First-principles data

When an In atom (with a share of the trapped electrons; neighbours O at 2.16, 2.23 and 2.29 Å; nearest metal Zn at 2.89 Å; 2.73 Å from the defect) at interstitial H (charge -1; as a hydroxyl; nearest metals Zn at 2.5 Å, Zn at 2.6 Å, Ga at 2.7 Å, In at 2.7 Å and In at 2.8 Å) in In-Ga-Zn oxide (amorphous, 5:1:6 metal atomic ratio) is calculated with DFT-r2SCAN (remark: a learned potential made the glass; it may ionize in a larger cell; metals trap two of the electrons, and in HSE06 such forms are almost never as stable as charge +1; includes a lasting rearrangement of the glass), the increase in s-electron count within the atomic sphere relative to the same atom without the defect is 0.25.
When an In atom (with a share of the trapped electrons; neighbours O at 2.17, 2.18, 2.20 and 2.26 Å; H at 2.12 Å; nearest metal In at 2.69 Å; 1.79 Å from the defect) at an O vacancy holding one H (charge -1; as H on metal; the missing O was bonded to 4 In; nearest metals In at 1.8 Å, In at 2.1 Å, In at 2.5 Å, In at 2.5 Å and Ga at 3.4 Å) in amorphous In-Ga-Zn oxide (In:Ga:Zn = 4:1:1) is calculated with DFT-r2SCAN (remark: a learned potential made the glass; it may ionize in a larger cell; metals trap two of the electrons, and in HSE06 such forms are almost never as stable as charge +1), the increase in s-electron count within the atomic sphere relative to the same atom without the defect is 0.09.
We ran DFT-r2SCAN on a Zn atom (with a share of the trapped electrons; neighbours O at 1.94, 1.99 and 2.11 Å; nearest metal Ga at 2.40 Å; 1.74 Å from the defect) at an O vacancy with one H 3.8 Å away (charge -1; as H on metal; the missing O was bonded to 2 Ga and 1 Zn; the metals nearest to the vacant site are Zn at 1.7 Å, Ga at 1.8 Å, Zn at 2.1 Å, Zn at 2.4 Å and Zn at 2.8 Å) in amorphous ternary oxide containing gallium and zinc in a mole ratio of 1 to 2 (remark: a learned potential made the glass; metals trap two of the electrons, and in HSE06 such forms are almost never as stable as charge +1) and found that its increase in s-electron count within the atomic sphere relative to the same atom without the defect is 0.06.
When a Ga atom (with a share of the trapped electrons; neighbours O at 1.91, 1.94 and 1.94 Å; nearest metal Ga at 2.44 Å; 1.54 Å from the defect) at an O vacancy holding one H (charge -1; as H on metal; the missing O was bonded to 2 Ga and 1 Zn; nearest metals Ga at 1.5 Å, Ga at 1.7 Å, Zn at 2.1 Å, Zn at 3.2 Å and Zn at 3.4 Å) in In-Ga-Zn oxide (amorphous, 1:1:2 metal atomic ratio) is calculated with DFT-r2SCAN (remark: a learned potential made the glass; metals trap two of the electrons, and in HSE06 such forms are almost never as stable as charge +1), the increase in s-electron count within the atomic sphere relative to the same atom without the defect is 0.12.
We ran DFT-r2SCAN on a Ga atom (with a share of the trapped electrons; neighbours O at 1.85, 1.89 and 2.00 Å; nearest metal Ga at 2.56 Å; 1.57 Å from the defect) at an O vacancy (charge 0; the missing O was bonded to 1 In, 2 Ga and 1 Zn; nearest metals Ga at 1.6 Å, Ga at 1.6 Å, In at 2.2 Å, Zn at 2.4 Å and In at 3.7 Å) in In-Ga-Zn oxide (amorphous, 2:1:1 metal atomic ratio) (remark: a learned potential made the glass) and found that its increase in s-electron count within the atomic sphere relative to the same atom without the defect is 0.09.
When an In atom (with a share of the trapped electrons; neighbours O at 2.17, 2.24, 2.25 and 2.26 Å; nearest metal In at 2.86 Å; 1.8 Å from the defect) at an O vacancy with one H 2.1 Å away (charge -1; as H on metal; the missing O was bonded to 3 In; the metals nearest to the vacant site are In at 1.7 Å, In at 1.8 Å, In at 2.2 Å, In at 3.6 Å and In at 3.9 Å) in amorphous ternary oxide containing indium and zinc in a mole ratio of 5 to 1 is calculated with DFT-r2SCAN (remark: a learned potential made the glass; the structure isn't a minimum in HSE06; metals trap two of the electrons, and in HSE06 such forms are almost never as stable as charge +1), the increase in s-electron count within the atomic sphere relative to the same atom without the defect is 0.09.
We ran DFT-r2SCAN on an In atom (with a share of the trapped electrons; neighbours O at 2.08, 2.13, 2.16 and 2.19 Å; nearest metal In at 2.90 Å; 4.51 Å from the defect) at interstitial H (charge -1; as a hydroxyl; nearest metals Ga at 2.4 Å, In at 2.5 Å, In at 2.8 Å, In at 3.0 Å and In at 3.6 Å) in In-Ga-Zn oxide (amorphous, 3:2:1 metal atomic ratio) (remark: a learned potential made the glass; it may ionize in a larger cell; metals trap two of the electrons, and in HSE06 such forms are almost never as stable as charge +1) and found that its increase in s-electron count within the atomic sphere relative to the same atom without the defect is 0.05.
We ran DFT-r2SCAN on a Ga atom (with a share of the trapped electrons; neighbours O at 1.87, 1.89 and 1.90 Å; nearest metal Zn at 2.63 Å; 1.89 Å from the defect) at an O vacancy holding one H (charge -1; as H on metal; the missing O was bonded to 1 Ga and 3 Zn; nearest metals Zn at 1.6 Å, Zn at 1.8 Å, Ga at 1.9 Å, Zn at 2.0 Å and In at 3.4 Å) in a-InGaZnO4 (remark: a learned potential made the glass; metals trap two of the electrons, and in HSE06 such forms are almost never as stable as charge +1) and found that its increase in s-electron count within the atomic sphere relative to the same atom without the defect is 0.08.
We ran DFT-r2SCAN on an In atom (with a share of the trapped electrons; neighbours O at 2.06, 2.13, 2.19 and 2.29 Å; nearest metal In at 2.93 Å; 2.93 Å from the defect) at interstitial H (charge -1; as a hydroxyl; nearest metals In at 2.4 Å, In at 2.6 Å, In at 2.6 Å, In at 2.9 Å and In at 2.9 Å) in amorphous In2O3 (remark: a learned potential made the glass; it may ionize in a larger cell; metals trap two of the electrons, and in HSE06 such forms are almost never as stable as charge +1; includes a lasting rearrangement of the glass) and found that its increase in s-electron count within the atomic sphere relative to the same atom without the defect is 0.06.
We ran DFT-r2SCAN on an In atom (with a share of the trapped electrons; neighbours O at 2.05, 2.11 and 2.18 Å; nearest metal Zn at 2.73 Å; 1.8 Å from the defect) at an O vacancy (charge 0; the missing O was bonded to 1 In and 3 Zn; nearest metals Zn at 1.7 Å, In at 1.8 Å, Zn at 2.1 Å, Zn at 2.2 Å and Zn at 3.2 Å) in amorphous ternary oxide containing indium and zinc in a mole ratio of 1 to 5 (remark: a learned potential made the glass; includes a lasting rearrangement of the glass) and found that its increase in s-electron count within the atomic sphere relative to the same atom without the defect is 0.11.
When a Ga atom (with a share of the trapped electrons; neighbours O at 1.85, 1.86 and 1.94 Å; nearest metal Ga at 2.31 Å; 1.98 Å from the defect) at an O vacancy holding one H (charge -1; as H on metal; the missing O was bonded to 2 Ga and 1 Zn; nearest metals Ga at 1.4 Å, Ga at 2.0 Å, Zn at 2.0 Å, Ga at 3.3 Å and Ga at 3.5 Å) in amorphous ternary oxide containing gallium and zinc in a mole ratio of 1 to 1 is calculated with DFT-r2SCAN (remark: a learned potential made the glass; metals trap two of the electrons; includes a lasting rearrangement of the glass), the increase in s-electron count within the atomic sphere relative to the same atom without the defect is 0.12.
We ran DFT-r2SCAN on a Zn atom (with a share of the trapped electrons; neighbours O at 1.98, 1.99 and 2.04 Å; nearest metal In at 2.57 Å; 1.54 Å from the defect) at an O vacancy (charge 0; the missing O was bonded to 2 In and 2 Zn; nearest metals Zn at 1.5 Å, In at 1.9 Å, In at 2.3 Å, Zn at 2.3 Å and Zn at 3.5 Å) in In-Ga-Zn oxide (amorphous, 3:1:1 metal atomic ratio) (remark: a learned potential made the glass; it may ionize in a larger cell) and found that its increase in s-electron count within the atomic sphere relative to the same atom without the defect is 0.05.
We ran DFT-r2SCAN on a Zn atom (with a share of the trapped electrons; neighbours O at 1.92, 2.03 and 2.09 Å; nearest metal Zn at 2.58 Å; 1.6 Å from the defect) at an O vacancy (charge 0; the missing O was bonded to 3 In and 2 Zn; nearest metals Zn at 1.6 Å, In at 1.9 Å, In at 2.4 Å, Zn at 2.4 Å and In at 2.7 Å) in amorphous ternary oxide containing indium and zinc in a mole ratio of 1 to 2 (remark: a learned potential made the glass; includes a lasting rearrangement of the glass) and found that its increase in s-electron count within the atomic sphere relative to the same atom without the defect is 0.07.
When an In atom (with a share of the trapped electrons; neighbours O at 2.09, 2.18, 2.38 and 2.40 Å; nearest metal Zn at 2.88 Å; 1.54 Å from the defect) at an O vacancy (charge 0; the missing O was bonded to 1 In, 1 Ga and 2 Zn; nearest metals In at 1.5 Å, Zn at 1.8 Å, Ga at 2.0 Å, Zn at 2.5 Å and Ga at 3.6 Å) in In-Ga-Zn oxide (amorphous, 1:3:2 metal atomic ratio) is calculated with DFT-r2SCAN (remark: a learned potential made the glass), the increase in s-electron count within the atomic sphere relative to the same atom without the defect is 0.16.
When an In atom (with a share of the trapped electrons; neighbours O at 2.10, 2.15, 2.21 and 2.58 Å; H at 2.30 Å; nearest metal In at 2.87 Å; 1.75 Å from the defect) at an O vacancy holding one H (charge -1; as H on metal; the missing O was bonded to 3 In; nearest metals In at 1.8 Å, In at 2.1 Å, In at 2.7 Å, In at 3.5 Å and In at 3.6 Å) in amorphous In-Zn oxide (In:Zn = 2:1) is calculated with DFT-r2SCAN (remark: a learned potential made the glass; it may ionize in a larger cell; metals trap two of the electrons, and in HSE06 such forms are almost never as stable as charge +1), the increase in s-electron count within the atomic sphere relative to the same atom without the defect is 0.13.
We ran DFT-r2SCAN on an In atom (with a share of the trapped electrons; neighbours O at 2.07, 2.10 and 2.19 Å; nearest metal In at 2.92 Å; 1.41 Å from the defect) at an O vacancy (charge 0; the missing O was bonded to 4 In; nearest metals In at 1.4 Å, In at 2.0 Å, In at 2.4 Å, In at 2.5 Å and Zn at 3.3 Å) in amorphous ternary oxide containing indium and zinc in a mole ratio of 1 to 1 (remark: a learned potential made the glass) and found that its increase in s-electron count within the atomic sphere relative to the same atom without the defect is 0.13.
When a Ga atom (with a share of the trapped electrons; neighbours O at 1.86, 1.90 and 1.91 Å; nearest metal Zn at 2.40 Å; 1.45 Å from the defect) at an O vacancy (charge 0; the missing O was bonded to 1 Ga and 3 Zn; nearest metals Ga at 1.4 Å, Zn at 1.7 Å, Zn at 2.0 Å, Zn at 2.3 Å and Zn at 3.4 Å) in amorphous Ga-Zn oxide (Ga:Zn = 1:5) is calculated with DFT-r2SCAN (remark: a learned potential made the glass), the increase in s-electron count within the atomic sphere relative to the same atom without the defect is 0.08.
When a Ga atom (with a share of the trapped electrons; neighbours O at 1.88, 1.95 and 1.97 Å; nearest metal Ga at 2.41 Å; 2.88 Å from the defect) at interstitial H (charge -1; as a hydroxyl; nearest metals Ga at 2.5 Å, Zn at 2.5 Å, Ga at 2.6 Å, Ga at 2.7 Å and Ga at 2.9 Å) in amorphous Ga-Zn oxide (Ga:Zn = 5:1) is calculated with DFT-r2SCAN (remark: a learned potential made the glass; metals trap two of the electrons), the increase in s-electron count within the atomic sphere relative to the same atom without the defect is 0.14.
When an In atom (with a share of the trapped electrons; neighbours O at 2.15, 2.17, 2.19 and 2.44 Å; H at 1.89 Å; nearest metal Ga at 2.66 Å; 1.74 Å from the defect) at an O vacancy holding one H (charge -1; as H on metal; the missing O was bonded to 1 In and 2 Ga; nearest metals Ga at 1.6 Å, In at 1.7 Å, Ga at 2.2 Å, Ga at 3.3 Å and In at 3.4 Å) in amorphous ternary oxide containing indium and gallium in a mole ratio of 1 to 5 is calculated with DFT-r2SCAN (remark: a learned potential made the glass; metals trap two of the electrons, and in HSE06 such forms are almost never as stable as charge +1; includes a lasting rearrangement of the glass), the increase in s-electron count within the atomic sphere relative to the same atom without the defect is 0.07.
When a Ga atom (with a share of the trapped electrons; neighbours O at 1.88, 1.96 and 2.00 Å; nearest metal In at 2.77 Å; 1.57 Å from the defect) at an O vacancy holding one H (charge -1; as H on metal; the missing O was bonded to 3 Ga; nearest metals Ga at 1.6 Å, In at 2.2 Å, Ga at 2.3 Å, Ga at 2.9 Å and Ga at 3.4 Å) in amorphous ternary oxide containing indium and gallium in a mole ratio of 1 to 2 is calculated with DFT-r2SCAN (remark: a learned potential made the glass; metals trap two of the electrons, and in HSE06 such forms are almost never as stable as charge +1), the increase in s-electron count within the atomic sphere relative to the same atom without the defect is 0.12.
We ran DFT-r2SCAN on a Ga atom (with a share of the trapped electrons; neighbours O at 1.92, 1.92 and 1.93 Å; nearest metal Zn at 2.54 Å; 1.42 Å from the defect) at an O vacancy with one H 2.5 Å away (charge -1; as H on metal; the missing O was bonded to 2 Ga and 1 Zn; the metals nearest to the vacant site are Ga at 1.4 Å, Zn at 1.6 Å, Ga at 2.9 Å, Ga at 3.4 Å and Zn at 3.4 Å) in In-Ga-Zn oxide (amorphous, 2:3:1 metal atomic ratio) (remark: a learned potential made the glass; metals trap two of the electrons, and in HSE06 such forms are almost never as stable as charge +1) and found that its increase in s-electron count within the atomic sphere relative to the same atom without the defect is 0.12.
When a Zn atom (with a share of the trapped electrons; neighbours O at 1.91, 1.93 and 2.45 Å; nearest metal Ga at 2.39 Å; 2.9 Å from the defect) at interstitial H (charge -1; as a hydroxyl; nearest metals Ga at 2.5 Å, Zn at 2.6 Å, Ga at 2.7 Å, Zn at 2.7 Å and Zn at 2.9 Å) in amorphous ternary oxide containing gallium and zinc in a mole ratio of 2 to 1 is calculated with DFT-r2SCAN (remark: a learned potential made the glass; metals trap two of the electrons; includes a lasting rearrangement of the glass), the increase in s-electron count within the atomic sphere relative to the same atom without the defect is 0.05.